Simulation summary

Q: What does r²SCAN give for La4MgSi3O13 in P63, #173?
A: The number of 2p electrons per oxygen atom in filled states is 5.0 and the normalized first moment of the occupied O 2p projected density of states about the VBM is -1.98 eV.

Task: estimate the r²SCAN result for ZrPd3 in P63/mmc, #194.
Answer: bare intraband plasma frequency ħω_p 3.57 eV, minimum Drude plasma frequency over polarization directions 3.17 eV, lowest plasmon energy 10.20 eV, solar absorptance of an opaque sample 46 %, luminous transmittance of a 10 nm thick film 11 % and width of the hyperbolic frequency range 0.00 eV

Task: estimate the r²SCAN result for ZrNb3Fe8 in R3m, #160.
Answer: stiffness matrix element C11 286 GPa, stiffness matrix element C12 96.6 GPa, stiffness matrix element C13 95.8 GPa, stiffness matrix element C33 291 GPa, stiffness matrix element C44 85.8 GPa and stiffness matrix element C14 -10.3 GPa

Q: What does r²SCAN give for Hf2Fe in Fd-3m, #227?
A: The average part of the total spin magnetisation attributed to each Fe site is 1.27 μB.

Q: What does r²SCAN give for KSrF3 in Pnma, #62?
A: The b-axis hole mass m_h,b is 12 m_0, the hole mass along the a-axis is 29 m_0 and the m*_h,∥c is 37 m_0.

Task: estimate the r²SCAN+U result for pyrochlore Lu2V2O7 in Fd-3m.
Answer: number of 2p electrons per oxygen atom in filled states 4.9 and normalized first moment of the occupied O 2p projected density of states about the VBM -3.61 eV

Q: What does r²SCAN give for Co7Rh in P-6m2, #187?
A: The bare intraband plasma frequency ħω_p is 5.69 eV, the minimum Drude plasma frequency over polarization directions is 5.62 eV, the localized surface plasmon resonance quality factor −ε_1/ε_2 at 633 nm is 0.17, the solar absorptance of an opaque sample is 31 %, the luminous transmittance of a 10 nm thick film is 11 % and the width of the hyperbolic frequency range is 0.00 eV.

Q: What does r²SCAN give for GdMo4C4 in I4/m, #87?
A: The mean Bader effective charge Q_B of Gd is 1.70 e, the mean Bader effective charge Q_B of Mo is 1.13 e and the mean Bader effective charge Q_B of C is -1.56 e.

Task: estimate the r²SCAN+U result for Ca3Fe2TiO8 in P21, #4.
Answer: formation enthalpy -2.80 eV atom⁻¹

Q: What does r²SCAN shifted to the HSE06 gap give for Sr4N2Se in Cmcm, #63?
A: The zero-frequency electronic refractive index is 2.44, the ε_∞ is 5.93, the refractive index at a wavelength of 589 nm is 2.86, the birefringence Δn at long wavelengths is 0.141, the optical anisotropy Δn (589 nm) is 0.426 and the direct optical absorption onset E_onset at 1 μm⁻¹ is 1.54 eV.

Q: What does r²SCAN give for Tl2PtU3O12 in R-3m?
A: The number of 6s electrons per thallium atom in filled states is 1.9, the normalized first moment of the occupied Tl 6s projected density of states about the VBM is -3.70 eV, the number of 6p electrons per thallium atom in filled states is 0.3, the normalized first moment of the occupied Tl 6p projected density of states about the VBM is -2.89 eV, the number of 5d electrons per platinum atom in filled states is 7.4 and the normalized first moment of the occupied Pt 5d projected density of states about the VBM is -3.70 eV.

Q: What does r²SCAN give for BaBe2(BO3)2 in C2/c, #15?
A: The EFG V_zz (Ba) is 10.9 ×10²¹ V/m², the η_Q(Ba) is 0.76, the Ba NQCC (absolute value) is 62.3 MHz, the maximum barium nuclear quadrupole resonance (NQR) frequency is 34.0 MHz, the EFG V_zz (Be) is -0.155 ×10²¹ V/m² and the η_Q(Be) is 0.65.

Task: estimate the r²SCAN result for Mn17S18 in R-3m, #166 (remark: metallic, and in good metals electrons carry most of the heat).
Answer: bulk-to-shear modulus ratio 2.83, speed of longitudinal sound waves 5.08 km/s, transverse sound velocity 2.49 km/s, mean sound velocity v_m 2.79 km/s, Debye characteristic temperature 322 K and lower limit of lattice thermal conductivity 0.84 W/(m·K)

Task: estimate the r²SCAN result for Sc2FeAg in P4/mmm, #123.
Answer: logarithmic volume derivative of the magnetic moment 1.91 and bulk modulus of elasticity 75.9 GPa

Task: estimate the r²SCAN result for Nd(SeO3)Cl in Pnma, #62.
Answer: m_e* (DOS) 2.5 m_0, effective density of states for electrons at T = 300 K 1e+20 cm^-3, energy separation between the two lowest conduction bands 0.00 eV, valence-band hole effective mass 7.2 m_0, hole density-of-states effective mass 13 m_0 and effective density of states at the valence band edge at 300 K 1.1e+21 cm^-3

Task: estimate the r²SCAN result for Ti2ZnGa in P4/mmm, #123.
Answer: logarithmic volume derivative of the magnetic moment 0.83 and bulk modulus of elasticity 117 GPa